{"formula": "F-modified H-Si(110) (originally one H on each top Si, 2.4 F/nm² in place of H)", "case": "recoil ejection of F from the surface, 1.25 nm² slab at 0 K, outermost F with 1 bond to substrate Si, launched at 7.028 eV along the outward normal, single run", "xc": "r2SCAN molecular dynamics", "magnetic moment within the F's atomic spheres (at 6.6 fs) [μB]": 0.00, "magnetic moment within the F's atomic spheres (at 14.26 fs) [μB]": 0.00, "magnetic moment within the F's atomic spheres (at 23.14 fs) [μB]": 0.00, "magnetic moment within the F's atomic spheres (at 33.64 fs) [μB]": 0.38, "magnetic moment within the F's atomic spheres (at 47.14 fs) [μB]": 0.48, "magnetic moment within the F's atomic spheres (at 62.14 fs) [μB]": 0.53}